First-principles data

| compound | symmetry | system | functional | Re(ñ) of the film at 214 nm | Im(ñ) of the film at 214 nm |
|---|---|---|---|---|---|
| ScYLiNaSeS₃ | R3m, #160 | gap: HSE06, wavelength: 214, period: 100, width: 30, height: 150 | r2SCAN with the gap of HSE06, with independent particles | 2.29 | 1.32 |